| Crystal | System | Theory | Remark | Result |
|---|---|---|---|---|
| Si(100)-2×1 with the dangling bond of every dimer atom saturated by one F | etch step (*Si)2(*SiF)SiF + CF2(g) → (*Si)(*SiF)SiF-CF2-*Si (CF2 inserting into the Si-Si back bond), computational cell spanning 1.18 nm² in the surface plane | r2SCAN+rVV10 | - | change in the cell's outward dipole (at the transition state, from the surface before the step) 0.06 e Å; Hirshfeld charge of the reacting C atom (at the transition state) 0.10 e; change in the cell's outward dipole (with the products adsorbed, from the surface before the step) -0.08 e Å |
| amorphous Si2N2O with 1.7 NH2, 3.4 OH and 3.4 NH per nm² | etch step (*N)(*O)2Si(NH2) + H2O(g) → (*N)(*O)Si(NH2)(OH) + *OH (H2O breaking the Si-O back bond), at the Si that starts bonded to O at 1.63, O at 1.64, N at 1.71 and N at 1.72 Å, whose 1.63 Å bond breaks, 1.18 nm² cell | r2SCAN+rVV10 | its edge-sharing tetrahedra may be unusually reactive; one patch of a glass that a learned potential made; one site of one small amorphous model; the surface is metastable, as it has a lower form | change in the cell's outward dipole (with the products adsorbed, from the surface before the step) 0.14 e Å |